Computed values

formula, symmetry, system, theory, remark, result
[Bi(OH)₂(H₂O)₄]⁺(aq) ⇌ [Bi(OH)₃](aq) + 3 H₂O + H⁺(aq), -, -, PBE0-D3(BJ)/SMD//B3LYP-D4 with no outer waters and a literature proton hydration energy, the same calculation in ωB97M-V/SMD missed its lab check; the method's mean absolute error on like measurements is 4.1 log units, pKa (25 °C) 0.2
amorphous phase of In-Ga-Zn-O with 4:2:3 cation stoichiometry, -, "random O atom, defect-free", LAK with a full core hole on r2SCAN geometries, such values missed their lab check; a learned potential made the glass, "O K-edge XAS onset energy averaged over 32 sites (at a cross section of 0.25 Mb, broadened by 1 eV, aligned to the experimental ZnO peak) 531.80 eV; photon energy at which the O K-edge absorption cross-section rises to 0.25 Mb (lowest of 32 sites, 1 eV broadening, calibrated on the experimental ZnO peak) 531.07 eV; photon energy at which the O K-edge absorption cross-section rises to 0.25 Mb (highest of 32 sites, 1 eV broadening, calibrated on the experimental ZnO peak) 532.85 eV; SD (1σ) of the O K-edge XANES onset energy over 32 sites 0.50 eV; O K-edge XAS leading-edge position at a cross section of 0.25 Mb, averaged across the 3 absorbing atoms each bonded to 2 In, 1 Ga and 1 Zn, with 1 eV broadening and energies calibrated to the measured ZnO peak 531.96 eV; mean O K-edge onset energy of the 3 sites coordinated by 2 In and 1 Zn (at a cross section of 0.25 Mb, 1 eV broadening, aligned to the experimental ZnO peak) 531.37 eV"
LN, #161, "LiNbO3-type structure, in shear on (11-20) along [1-100], other stresses relaxed", r2SCAN meta-GGA, -, small-strain shear modulus 71 GPa
gas-phase dissociation Si(NMe2)3(OiPr) → Si(NMe2)3 + OiPr, -, -, r2SCAN-D4//ωB97X-D3(BJ), not checked against measurements, "bond strength (BDE, 0 K) 4.89 eV"
amorphous HfO₂ layer contacted on both sides by W(110), -, W atom (bonded to 1 O at 2.18 Å and 8 W at 2.66 to 3.21 Å; in the electrode's outer plane) in a stack, r2SCAN meta-GGA, "one small model of the interface; the stack has a lower, rebuilt form", Bader partial charge q of tungsten (ground state) 0.23 e
defect complex of an O vacancy and 2 N substituted for 2 adjoining O in the vicinity of the a-SiO₂–a-InGaZnO₄ interface (structural model 2), -, 0.5 Å into the amorphous InGaZnO4 from interface 1, HSE06 hybrid DFT, one site in one model, "total spin magnetisation in charge state +1 1 μB; largest atomic Hirshfeld spin population, on N, charge state +1 0.76 μB"
gas-phase dissociation AcOtBu → (CH3)3COCO + CH3, -, parent molecule: tert-butyl acetate, B2GP-PLYP-D3(BJ)//ωB97X-D3(BJ), not checked against measurements, "bond strength (BDE, 0 K) 3.83 eV"
CH₂CHCCH(a) → CH₂CHCC(a) + H(a) on the Ru(101̄5) facet, -, -, optB88-vdW//rev-vdW-DF2, not checked against measurements, "surface reaction energy ΔE, each adsorbate in its own cell -0.46 eV"
free pair of neutral nickel and xenon atoms, -, "lowest electronic state found, head-on collision, by centre-of-mass energy", scalar-relativistic PBE0, not checked against measurements, distance of closest approach at 1000 eV 0.633 angstrom; distance of closest approach at 3000 eV 0.4543 angstrom
α-quartz silicon dioxide, #154, "defect pair of a F atom occupying an O lattice site and a P atom occupying a Si lattice site, charge +1, spin 1/2, about C1 symmetry, nucleus: O with 1 P at 1.54 Å and 1 Si at 1.69 Å, 1.54 Å from the atom with the most spin", r2SCAN on HSE06 geometries, this charge is never the stable one, oxygen-17 quadrupole coupling constant (QCC) -6.59 MHz; net unpaired spin inside the atomic Voronoi polyhedron 0.106 electrons
amorphous SiO₂ capped with amorphous Al₂O₃, -, O atom (bonded to 1 Si at 1.69 Å and 2 Al at 1.76 to 1.91 Å; 2.5 Å from the defect's centre; 1.0 Å into the amorphous Al2O3 from the interface) at an O vacancy with added H (charge +1; 0.3 Å into the amorphous Al2O3 from the interface) in a stack, PBEsol ΔSCF on HSE06 geometries, atoms' shifts narrowly missed their lab check; one small model of the interface; includes a wider rearrangement of the stack, "O 1s core-level shift relative to the same atom in the defect-free structure 1.06 eV; O 1s binding-energy shift excluding final-state screening, vs. the same atom with no defect 0.99 eV; screening part of the defect-induced O 1s core-level shift (same atom, with vs. without the defect) 0.07 eV"
clean Si₀.₅Ge₀.₅(001)-(2×1) with ain-plane = a_Si (ε = −2.0%), -, "reaction GeH4(g) → GeH3* + H* (dissociative adsorption) at the two atoms of one dimer (bare Ge and bare Ge), 2.36 nm² cell", RPBE//r2SCAN+rVV10, not checked against measurements; one random arrangement of the alloy, "adsorption energy of the reactant before it reacts (negative values mean binding) 0.06 eV; overall reaction energy, from the separated reactants to the product -0.92 eV"
amorphous indium-zinc oxide (1:1 In:Zn), -, "O atom (bonded to 1 In and 3 Zn; 3.38 Å from the defect) at interstitial H (charge -1; as a hydroxyl; nearest metals Zn at 2.5 Å, Zn at 2.5 Å, Zn at 2.6 Å, In at 2.6 Å and In at 2.6 Å)", r2SCAN meta-GGA, "such values missed their lab check; a learned potential made the glass; metals trap two of the electrons, and in HSE06 such forms are almost never as stable as charge +1", oxygen-17 quadrupolar coupling C_Q 1.95 MHz; ηQ 0.44
2H-tungsten disulphide, -, "Nb atom occupying a W lattice site, with the pure elements as reservoirs", HSE06 hybrid DFT, a hybrid suits this metal reservoir poorly; not checked against measurements, defect formation energy E^f for a mid-gap Fermi level -1.62 eV; most stable charge state with the Fermi level at midgap -1 e; formation energy E_f of the defect with charge 0 for a Fermi level at the top of the valence band -0.94 eV; formation energy E_f of the defect with charge -1 for a Fermi level at the top of the valence band -0.82 eV
clean (110) surface of palladium, -, "recoil ejection of Pd from the surface, kick along the outward normal to the Pd atom, which has 7 Pd-Pd bonds to the surface and is outermost, 0.86 nm² cell at 0 K, one trajectory after a recoil of 5.061 eV", r2SCAN molecular dynamics, -, E⊥(Pd) at t = 196.98 fs 0.52 eV; E⊥(Pd) at t = 250.98 fs 0.37 eV
the gas-phase dissociative electron attachment e⁻ + TeCl(NCO) → Te(NCO)⁻ + Cl, -, -, B2GP-PLYP-D3(BJ)//ωB97X-D3(BJ), not checked against measurements, "Eth (thermochemical, 0 K) 0.06 eV"